Crystal & Symmetry & Functional & Calculated E$_g$^dir [eV] \\
\hline
HgNa$_2$GeSe$_4$ & I$\bar{4}$2m & optB88-vdW & 1.183 \\